DFT results

## amorphous Ta₂O₅ with 4.7 OH/nm², reaction O-H* + Hf(NMe2)4 → O-Hf(NMe2)3* + HNMe2 (Hf(NMe2)4 = tetrakis(dimethylamido)hafnium) at a full inhibitor layer of ethanol (bound by EtOH + OH* → C2H5O* + H2O; 4.7 per nm²), less one molecule per cell,, 1.27 nm² supercell
ωB97M-V//r2SCAN+rVV10 results
remark: not checked against measurements; one patch of a glass that a learned potential made; the slab has a lower form
final-state energy with products adsorbed, relative to reactants at infinite separation: -2.46 eV
reaction energy from the separated reactants to the separated products: -2.14 eV

## an extra Mo atom in amorphous TaB2, relaxed from the largest voids, mean over sites
PBEsol on r2SCAN geometries results
remark: not checked against measurements; a learned potential made the glass
heat of solution relative to bulk Mo: 0.12 eV

## MoSi₂(112) surface reaction cyclo[CH₂CH₂CH₂CH₂CH₂CH₂]* → cyclo[CH₂CH₂CH₂CH₂CH₂CH]* + H* (tetragonal crystal structure, silicon termination)
RPBE//rev-vdW-DF2 results
remark: the reactant is unbound in this method, so this means little
forward activation barrier from the adsorbed reactant: 1.44 eV

## baddeleyite (zirconia), interstitial H complexed with interstitial H, net charge 0 e
DFT-r2SCAN results
Bader charge on a single Zr atom at 2.1 Å from the defect centre: 2.64 e
Bader charge on a single O atom at 2.1 Å from the defect centre: -1.30 e
average net Bader charge of 3 oxygen atoms at a distance of 2.2 Å from the defect centre: -1.32 e
Bader charge on a single O atom at 2.3 Å from the defect centre: -1.30 e
Bader charge on a single O atom at 2.6 Å from the defect centre: -1.36 e
Bader charge on a single Zr atom at 2.7 Å from the defect centre: 2.65 e

## diamond cubic Si (Fd-3m), Al on Si's site next to a vacancy of Si, charge -2, spin 1/2, about C2h symmetry, nucleus: Si with 4 Si at 2.35 to 2.36 Å, 3.97 Å from the atom with the most spin, mean of 4 alike
DFT-HSE06 results
remark: the isotropic part lacks core polarization
smallest-magnitude principal value of the ²⁹Si hyperfine tensor: -5.46 MHz
intermediate-magnitude principal value of the ²⁹Si hyperfine tensor: -5.65 MHz
largest-magnitude principal component of A(²⁹Si): -11.7 MHz

## NiP (nickel monophosphide) (No. 61), at the r2SCAN equilibrium geometry, lattice constants ordered a < c < b
DFT-r2SCAN results
G/A (ballistic) across (001): 0.269 ×10¹⁵ S/m²
G/A (ballistic) across (100): 0.263 ×10¹⁵ S/m²
G/A (ballistic) across (010): 0.304 ×10¹⁵ S/m²
G/A (ballistic) across (110): 0.280 ×10¹⁵ S/m²
G/A (ballistic) across (101): 0.273 ×10¹⁵ S/m²
G/A (ballistic) across (011): 0.285 ×10¹⁵ S/m²

## gas-phase reaction Ni(vtms)(CO)3 → Ni(CO)3 + SiMe3(vinyl), vtms: vinyltrimethylsilane
PBE0-D3(BJ) results
shortest Ni-C separation between the reactant's central atom and its leaving ligand: 2.129 angstrom
maximum Ni–C bond distance to the dissociating ligand in the undissociated reactant: 2.147 angstrom
total bond order to the leaving ligand (Wiberg-Mayer analysis): 0.48
Bader charge of the leaving ligand in the reactant: -0.01 e
electronic dissociation energy to unrelaxed fragments: 144 kJ mol⁻¹

## Ru2Al3 (I4/mmm), W on Al's site, the 4e Al site
r2SCAN + defect scattering theory results
remark: not checked against measurements
Tr(Δρ_0)/(3c) (c → 0): 28.5 μΩ cm per at.%
Δρ_0,a/c in the dilute limit: 11.5 μΩ cm per at.%
dilute-limit defect resistivity per at.% for current along c: 62.4 μΩ cm per at.%

## amorphous Al2O3 with 7.2 OH per nm², AsH3 adsorbed, 1.11 nm² cell
transition-state theory on ωB97M-V//r2SCAN+rVV10 results
remark: not checked against measurements; one patch of a glass that a learned potential made; the slab has a lower form
Arrhenius E_des for intact molecular desorption at 250 °C: 0.29 eV
base-10 logarithm of the rate constant for desorption of the intact molecule in s⁻¹ at 150 °C: 11.5
base-10 logarithm of the rate constant for desorption of the intact molecule in s⁻¹ at 250 °C: 12.2
base-10 logarithm of the rate constant for desorption of the intact molecule in s⁻¹ at 350 °C: 12.7
base-10 logarithm of the rate constant for desorption of the intact molecule in s⁻¹ at 450 °C: 12.9

## H-adsorbed Ni(100) (θ = 12.5 H/nm², initially adsorbate-free surface), 0.96 nm² surface cell
RPBE//r2SCAN+rVV10 results
remark: its electronic state is in doubt; r2SCAN+rVV10 missed its lab check on level shifts
Φ: 4.87 eV
change in surface work function compared with the surface before modification: 0.09 eV

## V_O in amorphous In-Ga-Zn-O (In:Ga:Zn = 1:3:2 at. ratio), sample #3, 168 atoms
DFT-r2SCAN results
remark: a learned potential made the glass; not checked against measurements
mean energy over all O sites relative to the most stable form found, charge +2, each only locally relaxed: 1.50 eV
site-to-site standard deviation of the energy across all O sites, charge state +2, local relaxation only: 0.65 eV

## P42/nmc tetragonal Hf₀.₅Zr₀.₅O₂ containing 9.38% silicon on the metal sites, σ = 0, single SQS configuration, Zr₁₅Hf₁₄Si₃O₆₄
DFT-r2SCAN results
remark: not checked against measurements; the tetragonal cell is distorted, and is tetragonal only on average; the cell is held, and may deform if free
ε_∞ (mean): 4.72

## amorphous In-Ga-Zn oxide (In:Ga:Zn = 2:1:2), O atom (bonded to 3 In and 1 Ga; 3.19 Å from the defect) at an O vacancy (charge +2; the missing O was bonded to 3 In and 1 Zn; nearest metals In at 2.1 Å, Zn at 2.1 Å, In at 2.3 Å, In at 2.7 Å and In at 3.3 Å)
HSE06 on r2SCAN geometries results
remark: such values missed their lab check; a learned potential made the glass
¹⁷O QCC (C_Q): -4.45 MHz

## methylated silica glass (SiCOH) with three Si atoms per methyl group (simulation cell Si₃₀C₁₀O₅₅H₃₀), reaction Si-O + HCl → Si-Cl + H-O of one molecule with one Si-O bond, site selected as typical, Si–O distance 1.62 Å, first shell of 4 O for the attacked Si and 2 Si for the leaving O, Si–O–Si = 137°
r2SCAN+rVV10 results
remark: the glass is a bond-switching model; the highest of 2 saddles; rough, as the saddle's unstable mode wasn't resolved; a higher saddle may lie on the way
ZPE correction to the barrier measured from the separated reactants (free gas and empty glass): 0.13 eV

## gas-phase ion-pair formation e⁻ + ZrCl(NMe2)2 → Zr(NMe2)2⁺ + Cl⁻ + e⁻
PBE0-D3(BJ)//ωB97X-D3(BJ) results
remark: not checked against measurements
minimum energy thermochemically required for the reaction at 0 K: 7.34 eV

## initially adsorbate-free anatase TiO₂(101) with 7.8 × 10¹⁴ O atoms/cm² replaced, 2 Cl for each O, 1.16 nm² surface cell
r2SCAN+rVV10 results
remark: a rebuilt layer, which a real surface needn't reach
number of cleaved back bonds in the supercell: 12

## wurtzite GaN:Zr with 6.25% cation-site substitution and 2.08% of cation sites vacant for charge compensation, σ = 0, single SQS configuration, Ga₄₄Zr₃N₄₈
DFT-HSE06 results
remark: not checked against measurements
kt²: 2.3 %

## tetragonal (P42/nmc) Hf₀.₅Zr₀.₅O₂:Y with Y at a cation-site fraction of 6.25% and compensating V_O at an O-site fraction of 1.56%, polar-phase (111) in-plane lattice, ε_∥ = -3%, this phase in its lowest-energy epitaxial orientation, single quasirandom Hf₁₅Zr₁₅Y₂O₆₃ supercell
r2SCAN+rVV10 results
remark: the tetragonal cell is distorted, and is tetragonal only on average
average effective coordination number of O: 3.3
average first-shell bond length of O: 2.132 angstrom

## wurtzite AlN doped with 4.17% Gd on the cation sites, fully relaxed, one Al₄₆Gd₂N₄₈ SQS, uniform switching through the layered hexagonal (P6_3/mmc) structure
HSE06 on r2SCAN+rVV10 geometries results
remark: not checked against measurements
polarization reversal barrier: 231.9 meV per formula unit

## zinc-blende indium phosphide (No. 216), O on the P site complexed with an In vacancy, charge -2, atom: In with 1 O at 2.17 Å and 3 P at 2.58 Å, 2.2 Å from the defect
HSE06 ΔSCF on r2SCAN geometries results
remark: such values missed their lab check, which had only other elements; one k-point can split like atoms by about 0.3 eV
In 3d XPS chemical shift relative to the defect-free host: -0.12 eV

## SiO₂(101) (α-cristobalite, 4.9 single silanols/nm²), band of the O-H stretch of weakly hydrogen-bonded OH bonded to Si (2 modes per cell) at the reacting site after the step O-H* + Si(nPr)Cl3 → O-Si(nPr)Cl2* + HCl, cell area 1.6 nm²
r2SCAN+rVV10 results
remark: such values missed their lab check in r2SCAN+rVV10; the product may have lower forms
intensity-weighted mean harmonic frequency: 3743 cm⁻¹
harmonic frequency with H replaced by D: 2727 cm⁻¹

## Cd3 Y1 (No. 225), structure optimized with r2SCAN
DFT-r2SCAN results
G/A (ballistic) across (001): 0.452 ×10¹⁵ S/m²
G/A (ballistic) across (110): 0.480 ×10¹⁵ S/m²
G/A (ballistic) across (111): 0.515 ×10¹⁵ S/m²

## CoAl (cobalt aluminide) (No. 221), slip on (100) with slip vector [001]
RPBE on r2SCAN geometries results
remark: not checked against measurements
unstable stacking energy, atoms relaxed only perpendicular to the fault plane: 1996 mJ/m²

## CH₃CH₂CH₃ adsorbed on the Si-terminated TaSi₂(101̄2) surface
RPBE//rev-vdW-DF2 results
remark: the same calculation in rev-vdW-DF2 missed its lab check
energy of adsorption (negative = exothermic): 0.15 eV
formation energy with CH₄(g) and H₂(g) as reference states: 1.76 eV